Crystal	Symmetry	Case	Functional	Remark	Result
AsSbSe2Te	R3m	-	LDA	doubtful: the gap is so narrow that the bands may be inverted	hole effective mass (harmonic mean over directions) 0.095 m_e
ordered ZnSn0.5Ge0.5N2	Pc	under uniaxial strain of +1.5% in the [001] direction	LDA	doubtful: the differences between the cells may be largely numerical noise or rounding	hole effective mass (harmonic mean over directions) 0.291 m_e
rubidium calcium hydride (Rb2CaH4)	I4/mmm	-	r²SCAN	-	hole effective mass (harmonic mean over directions) 1.692 m_e
InNbO4	P-4m2	at 2 GPa	GGA-PBEsol	-	hole effective mass (harmonic mean over directions) 1.548 m_e
ordered Na0.5Li0.5NbO3	R3	biaxially strained by +3.6% in the (0001) plane	rev-vdW-DF2	doubtful	hole effective mass (harmonic mean over directions) 2.977 m_e
potassium zinc selenide (K6ZnSe4)	P6_3mc	pressurized to 1 GPa	GGA-PBE	-	hole effective mass (harmonic mean over directions) 1.043 m_e
Ga5AlN6	Cm	+1.5% biaxial strain in the (100) plane	GGA-PBE	-	hole effective mass (harmonic mean over directions) 0.450 m_e; energy relative to the unstrained structure 5.718 meV/atom; average in-plane stress (tensile positive) 5.302 GPa
Zn2GeSiN4	Pc	-	GGA-PBEsol	-	hole effective mass (harmonic mean over directions) 0.682 m_e
high quartz (SiO2)	-	biaxially strained by -1.2% in the (0001) plane	GGA-PBEsol	doubtful	hole effective mass (harmonic mean over directions) 2.309 m_e
magnesium bismuth titanium sulfide (MgBi2TiS6)	R3	-	GGA-PBEsol	-	hole effective mass (harmonic mean over directions) 0.658 m_e
strontium titanium lead oxide (Sr2TiPbO6)	Fm-3m	-	LAK	-	hole effective mass (harmonic mean over directions) 1.222 m_e
GeSi2N4	Cc	under uniaxial strain of -3% in the [001] direction	GFN1-xTB (tight binding)	doubtful	hole effective mass (harmonic mean over directions) 2.316 m_e
Hf2TiSnO8	Immm	+0.75% uniaxial strain along [010]	GGA-PBEsol	-	hole effective mass (harmonic mean over directions) 1.872 m_e; energy relative to the unstrained structure 0.631 meV/atom; stress along the uniaxial loading direction (positive for tension) 2.600 GPa
potassium lanthanum hafnium oxide (KLaHf2O6)	Amm2	-	GGA-PBEsol	-	hole effective mass (harmonic mean over directions) 1.354 m_e
ordered Mo0.75W0.25Te2	Imm2	biaxially strained by +2% in the (010) plane	rev-vdW-DF2	-	hole effective mass (harmonic mean over directions) 1.258 m_e; energy relative to the unstrained structure 8.983 meV/atom; average in-plane stress (tensile positive) 2.820 GPa
BaAlBO3F2	P-62c	under uniaxial strain of -0.75% in the [0001] direction	GGA-PBEsol	doubtful	hole effective mass (harmonic mean over directions) 4.653 m_e